Computed values

Q: What does DFT-PBEsol give for a neutral Sn monovacancy in hexagonal ordered Sn0.5Si0.5C in #186 (32-atom supercell) (remark: doubtful: the moment doesn't fit the electron count, so bands are partly filled on this k-mesh)?
A: The total magnetic moment per cell is 0.968 μ_B and the max. atomic spin moment ms is 0.333 μ_B.

Task: estimate the HSE06@PBE result for the (11-20) surface of trigonal ordered Mg0.5Zn0.5S0.5Se0.5 in #156 (8.1 Å thin film).
Answer: theoretical lowest direct bandgap 3.558 eV